First-principles data

β-trisilicon tetranitride, P(Si)-Ti(Si) complex, charge 0, spin 1/2, about C1 symmetry, nucleus: Si with 4 N at 1.68 to 1.74 Å, 3.13 Å from the atom with the most spin
functional: hybrid DFT (HSE06)
remark: the isotropic part lacks core polarization
isotropic ²⁹Si hyperfine coupling a: -16.8 MHz
axial ²⁹Si hyperfine coupling b (A∥ = a + 2b): -1.23 MHz

third transition state in the aqueous cleavage of the B-O bond of B(OH)2-OSi(OH)3 (a cluster model of borosilicate glass) by HF, no further explicit waters, etchant at 1 mol/L, associative path; at this point: B-O breaks and H transfer
functional: ωB97M-V/SMD//B3LYP-D4
B-O Wiberg bond order (bond to the leaving group): 0.55
intrinsic atomic orbital charge on the central B: 1.01 e
intrinsic atomic orbital charge on the leaving O: -0.86 e

zinc-blende gallium monoarsenide, O(As)-Si(Ga) complex, charge -1, spin 1/2, about Cs symmetry, nucleus: Ga with 4 As at 2.46 to 2.48 Å, 4.48 Å from the atom with the most spin, mean of 2 alike
functional: PBEsol on HSE06 geometries
remark: this charge is never the stable one; not a gapped ground state in this method
net spin on the atom (in its Voronoi cell): 0.022 electrons

elementary step cyclo[C(CH2CH3)CH(O)CHCHCH]* + O* -> cyclo[C(CHCH3)CH(O)CHCHCH]* + OH* on the Rh(100) surface
functional: rev-vdW-DF2
remark: not checked against measurements
reaction energy (each species adsorbed separately): -0.16 eV

β-ZrF4(-111) slab, reaction Zr(NMe2)2* + F* + HNMe2(g) → Zr(NMe2)3* + HF(g) at a top Zr atom (originally bonded to 6 F), 1.80 nm² surface cell
functional: HSE06-D3(BJ)//r2SCAN+rVV10
remark: not checked against measurements; a state may be metastable
reaction energy of the ligand's uptake: 1.22 eV

hexagonal lanthanum sesquioxide, Al(La)-Sr(La) complex, charge -1, C1 but nearly Cs symmetry, local vibrational mode: the 3rd highest of 4
functional: DFT (r2SCAN)
share of the mode's kinetic energy (on the defect's Al): 0.42
share of the mode's kinetic energy (on an O 1.80 Å from the defect's Al, the higher in share of 2 such): 0.30
share of the mode's kinetic energy (on an O 1.80 Å from the defect's Al, the lower in share of 2 such): 0.21
angle of the motion from the c axis (for the defect's Al): 89 degrees

the reaction Ir(hfac)(CO)2(g) + 5/3 O3(g) → Ir(s) + 5/2 CF2O(g) + 2 CO2(g) + 5/2 CO(g) + HF(g), hfac: hexafluoroacetylacetonate
functional: ωB97M(2) with measured sublimation enthalpies
remark: the same calculation in ωB97M-V missed its lab check
reaction enthalpy at 298 K: -12.35 eV

a-SiO2 with a free-OH surface coverage of 1.4 groups/nm², etch step (*O)2SiF2 + HF(g) → (*O)SiF3 + *OH (HF breaking the Si-O back bond; once the site has reacted with 1 HF), Si site with initial bond lengths Si-F 1.58, 1.58 Å and Si-O 1.59, 1.61 Å, breaking the 1.59 Å bond, 1.45 nm² cell
functional: r2SCAN+rVV10
remark: one patch of a glass that a learned potential made; one site of one small amorphous model; other bonds change too; the product has a lower form; the surface is metastable, as it has a lower form
change in the cell's outward dipole (with the products adsorbed, from the surface before the step): -0.01 e Å